DFT results

1. monoclinic SnHgCu2SeS3 (space group #8): r²SCAN + spin-orbit coupling (remark: The undoped crystal's own electrons and holes change the coefficient by 10 μV/K or more up to 10¹⁹ per cm³ at 300 K, up to 10²⁰ at 600 K and up to 10²⁰ at 900 K, and the second set's often at heavier doping and lower temperature too. Those values, of which some even have their sign reversed, hang on the gap, and on giving electrons and holes the same relaxation time. r2SCAN usually makes a gap too narrow. HSE06 gives these bands a gap of 0.62 eV) undoped Seebeck coefficient (best conducting, 300 K) -78 μV/K, undoped Seebeck coefficient (best conducting, 600 K) -61 μV/K, undoped Seebeck coefficient (best conducting, 900 K) -63 μV/K, undoped Seebeck coefficient (second, 300 K) -77 μV/K, undoped Seebeck coefficient (second, 600 K) -52 μV/K, undoped Seebeck coefficient (second, 900 K) -35 μV/K
2. rhombohedral Sn3TeS8 (space group #166): HSE06 + spin-orbit coupling undoped Seebeck coefficient (600 K) -257 μV/K, undoped Seebeck coefficient (900 K) -186 μV/K